First-principles data

When the initial uptake of bis(ethylcyclopentadienyl)ruthenium after the inhibitor chlorotrimethylsilane (100 Pa; a layer with a one-molecule gap in each cell wherever it stays) on clean (100) face of TiN versus amorphous Si3N4 carrying 4.3 NH2 and 4.3 NH groups per square nanometer (p_precursor = 10 Pa) is calculated with transition-state theory on rev-vdW-DF2//r²SCAN+rVV10 (no better than guessing on published processes) (remark: this method missed its lab check on sticking probabilities; first steps on ideal surfaces, not a film's selectivity; one patch of a glass that a learned potential made; the limits are for a further step that takes 1 s or no time; the slab has a lower form; this approach missed its lab check on selectivity), the lower limit of lg(r_TiN(100)/r_Si3N4) at 150 °C is 14.8, the lower limit of lg(r_TiN(100)/r_Si3N4) at 250 °C is 12.1, the lower limit of lg(r_TiN(100)/r_Si3N4) at 350 °C is 10.2, the upper bound of the log10 uptake-rate ratio of TiN(100) to Si3N4 at 150 °C is 18.7, the upper bound of the log10 uptake-rate ratio of TiN(100) to Si3N4 at 250 °C is 15.2 and the upper bound of the log10 uptake-rate ratio of TiN(100) to Si3N4 at 350 °C is 12.9.